Computed values

Within GGA-PBEsol, a neutral missing Cr atom (site 2 of 2) in trigonal MoNbCr2N4 in P3m1, trigonal (simulation box of 32 atoms) is found to have a density of electronic states g(E) within roughly 0.4 eV on either side of the Fermi level of 0.460 states/eV per atom, a degree of spin polarisation around EF of -5.11 %, a net spin magnetization integrated over the cell of 2.261 μB and a largest on-site spin moment of 0.669 μB.
tetragonal PtMo2Ti in P42/mmc, tetragonal was studied in HSE06, where its density of electronic states g(E) within roughly 0.4 eV on either side of the Fermi level equals 0.906 states/eV per atom.